hydroxylated β-Ga2O3(010), with 5.8 terminal OH and 5.8 bridging OH per nm², surface Ga atom (bonded to 5 O, and to O of the adsorbate; 1.8 Å below the adsorbate-free surface's top heavy atom) beside the adsorbed product of the step O-GaMe2* + H2O → O-GaMe(OH)* + CH4 (earlier: GaMe3 binds at O-H and loses Me as CH4), coverage 0.73 per nm² | PBEsol ΔSCF on r²SCAN+rVV10 geometries (remark: its lab check passed, but had no case like this; the product may have lower forms) | ΔBE(Ga 2p3/2) vs. the substrate peak -0.18 eV
pristine GaN(10$\bar{1}$0), surface Ga atom (bonded to 3 N, and to Cl of the adsorbate; 0.1 Å below the adsorbate-free surface's top heavy atom; Ga-N 1.88 to 1.97 Å, Ga-adsorbate Cl 2.52 Å) beside intact adsorbed Si2Cl6, adsorbate coverage of 1.01 per nm² | HSE06 ΔSCF on r²SCAN+rVV10 geometries (remark: its lab check passed, but had no case like this; partly dissociated, with a bond stretched by over 18%; at best metastable, as a reacted form is lower) | ΔBE(Ga 2p3/2) vs. the substrate peak 1.49 eV